First-principles data

Q: What does MACE-MPA-0+D3(BJ) (machine-learned potential) give for calcium metatantalate (space group No. 12)?
A: The heat of formation is -3.19 eV per atom.